Computed values

r²SCAN with HSE06 band edges gives Au_i in inverse spinel dizinc stannate [#91] (remark: a lower state may be missing; the guest may have taken a host atom's site; spin-orbit coupling matters here, and is left out; less sure for a partly filled d or f shell; an unsure finite-size correction; the host's gap may be too narrow) a transition level above valence band (+4/+3) of 0.89 eV, a transition level below conduction band (+4/+3) of 2.38 eV, a transition level above valence band (+3/+1) of 0.97 eV and a transition level below conduction band (+3/+1) of 2.30 eV.
G₀W₀@r²SCAN + r²SCAN relaxation energies predicts that W_Al in normal spinel magnesium aluminium oxide (remark: spin-orbit coupling matters here, and is left out; less sure for a partly filled d or f shell; an unsure finite-size correction; the host's gap may be too narrow; not converged with the cell's size; not checked against measurements) has a transition level above valence band (+3/+2) of 2.56 eV.
r²SCAN+rVV10 with HSE06 band edges predicts that Cr_i in 2H-molybdenum(IV) selenide [#194] (remark: a lower state may be missing; less sure for a partly filled d or f shell; a charge may not be stable) has a transition level above valence band (+2/+1) of 0.17 eV and a transition level below conduction band (+2/+1) of 1.22 eV.
r2SCAN predicts that a missing Si atom paired with a vanadium atom occupying a Si lattice site in 4H-carborundum (minimum-energy configuration at every charge state) (remark: the spin is unsure; not checked against measurements) has a transition level above valence band (-1/-2) of 2.03 eV, a pressure coefficient of the transition level's height above the valence band (-1/-2) of 0 meV/GPa and a pressure coefficient of the transition level's depth below the conduction band (-1/-2) of 2 meV/GPa.
HISS gives the V_N-Ca_Al associate in w-aluminium nitride (spin-polarized, total moment 0 μB at charge state +2 and 1 μB at charge state +1) (remark: this method missed its lab check) a transition level above valence band (+2/+1) of 1.92 eV and a transition level below conduction band (+2/+1) of 4.70 eV.
HSE06 gives interstitial Ni in In4AsP3 [P-43m] (an ordered alloy) (remark: a lower state may be missing; less sure for a partly filled d or f shell; this method missed its lab check) a transition level above valence band (+1/0) of 1.00 eV and a transition level below conduction band (+1/0) of 0.15 eV.
G₀W₀@r²SCAN + r²SCAN relaxation energies predicts that interstitial Ta in GaAl3P4 [P-43m] (an ordered alloy) (remark: a lower state may be missing; spin-orbit coupling matters here, and is left out; less sure for a partly filled d or f shell; a charge may not be stable; not converged with the cell's size; not checked against measurements) has a transition level above valence band (0/-1) of 2.47 eV.
In experiments on GaAs (F-43m), the defect level above the valence band is 0.52 eV (for Fe, acceptor, 0/-, Ga site) and the defect level below the conduction band is 0.85 eV (for Fe, 218 K, acceptor, substitutional, DLOS). DD-r²SCAN gives Fe on Ga's site in zinc-blende GaAs [F-43m] (net spin 5 μB at charge 0 and 4 μB at charge -1) a transition level above valence band (0/-1) of 0.56 eV and a transition level below conduction band (0/-1) of 0.79 eV.
DD-PBE0 on r²SCAN geometries gives an extra Ge atom in amorphous SiBCN with 8% H (mean over cells' lowest sites) (remark: not checked against measurements; the glass is a bond-switching model; the guest binds to a flaw of the glass in some cells; charge or spin leaves the guest in some cells; this method may prefer other sites; a charge between them is left out, as it didn't stay on the guest) a transition level above valence band (+4/+2) of 0.17 eV.
r²SCAN+rVV10 with HSE06 band edges predicts that W_i in ordered Mg0.75Cd0.25Te [#215] (chemically ordered alloy) (remark: a lower state may be missing; spin-orbit coupling matters here, and is left out; less sure for a partly filled d or f shell; an unsure finite-size correction; the host's gap may be too narrow) has a transition level above valence band (+3/+2) of 0.75 eV and a transition level below conduction band (+3/+2) of 2.00 eV.
DD-r²SCAN predicts that N on P's site next to P on In's site in zinc-blende InP [F-43m] (in its lowest form at each charge) (remark: the pair may not be bound) has a transition level above valence band (+2/0) of 0.62 eV, a pressure coefficient of the transition level's height above the valence band (+2/0) of 3 meV/GPa and a pressure coefficient of the transition level's depth below the conduction band (+2/0) of 84 meV/GPa.
DD-r²SCAN gives the Sb_Si-Bi_Si associate in c-elemental silicon (spin-polarized, total moment 1 μB at charge state +1 and 0 μB at charge state 0) (remark: it has rearranged away from the named sites; the pair isn't bound at some charges) a transition level above valence band (+1/0) of 0.88 eV and a transition level below conduction band (+1/0) of 0.26 eV.
HSE06 predicts that Co_i in As2Se3 (diarsenic triselenide) [#12] (remark: a lower state may be missing; less sure for a partly filled d or f shell; a charge may not be stable; this method missed its lab check) has a transition level above valence band (+1/0) of 0.91 eV, a transition level below conduction band (+1/0) of 0.11 eV, a transition level above valence band (0/-1) of 0.98 eV and a transition level below conduction band (0/-1) of 0.04 eV.
DD-RSH-CAM predicts that Ca_Zn in zinc-blende ZnS [#216] (remark: a charge may not be stable) has a transition level above valence band (+2/0) of 0.14 eV and a transition level below conduction band (+2/0) of 3.95 eV.
r2SCAN predicts that a-SiOC with 9% C and no H, with a single Ni interstitial (mean over the most stable site of each cell) (remark: not checked against measurements; the glass is a bond-switching model) has a transition level above valence band (+2/+1) of 1.00 eV, a transition level above valence band (+1/0) of 2.31 eV and a transition level above valence band (0/-1) of 3.61 eV.
DD-RSH-CAM gives K_Y in YAG (yttrium aluminium garnet) (remark: the host's gap may be too wide) a transition level above valence band (+1/0) of 1.89 eV, a transition level below conduction band (+1/0) of 6.19 eV, a transition level above valence band (0/-1) of 2.57 eV, a transition level below conduction band (0/-1) of 5.51 eV, a transition level above valence band (-1/-2) of 2.85 eV and a transition level below conduction band (-1/-2) of 5.23 eV.
G₀W₀@r²SCAN + r²SCAN relaxation energies predicts that Ni_Ta in ferroelectric lithium metatantalate [#161] (remark: less sure for a partly filled d or f shell; a charge may not be stable; the host's gap is unsure; not converged with the cell's size; not checked against measurements) has a transition level above valence band (-1/-2) of 2.38 eV.
HSE06 + a hydrogenic model with r²SCAN's band mass gives K_i in zinc-blende aluminium antimonide (remark: a lower state may be missing; spin-orbit coupling matters here, and is left out; this method missed its lab check) a transition level above valence band (+1/0) of 1.72 eV and a transition level below conduction band (+1/0) of 0.03 eV.
DD-RSH-CAM predicts that Au_i in ordered AlSb0.5As0.5 [#115] (chemically ordered alloy) (remark: a lower state may be missing; spin-orbit coupling matters here, and is left out; less sure for a partly filled d or f shell; this method missed its lab check) has a transition level above valence band (+1/-1) of 1.14 eV and a transition level below conduction band (+1/-1) of 0.28 eV.
HISS gives the O_C-Be_C associate in C (carbon) [#227] (spin-polarized, total moment 0 μB at charge state 0 and 1 μB at charge state -1) (remark: this method missed its lab check) a transition level above valence band (0/-1) of 2.50 eV and a transition level below conduction band (0/-1) of 3.52 eV.
r²SCAN with HSE06 band edges predicts that Fe_i in C-type dysprosium sesquioxide (remark: a lower state may be missing; less sure for a partly filled d or f shell; a charge may not be stable; an unsure finite-size correction; the carriers may be the host's own; the host's gap may be too narrow) has a transition level above valence band (+5/+4) of 0.19 eV and a transition level below conduction band (+5/+4) of 5.26 eV.
r²SCAN with HSE06 band edges predicts that B_O in ZrSiO4 (zirconium(IV) silicate) [#141] (remark: a charge may not be stable; the host's gap may be too narrow) has a transition level above valence band (+1/0) of 4.54 eV, a transition level below conduction band (+1/0) of 1.91 eV, a transition level above valence band (0/-1) of 4.54 eV and a transition level below conduction band (0/-1) of 1.90 eV.
DD-r²SCAN gives the H_i-Ti_Si associate in β-trisilicon tetranitride (μ_tot(q = 0) = 1 μB, μ_tot(q = -1) = 0 μB, q = 0 in a metastable atomic configuration) a transition level above valence band (0/-1) of 2.63 eV and a transition level below conduction band (0/-1) of 4.32 eV.
HSE06 gives Ga on Sb's site in zinc-blende GaSb [F-43m] (in its lowest form at each charge) (remark: the spin is unsure; not checked against measurements) a transition level above valence band (0/-1) of 0.04 eV.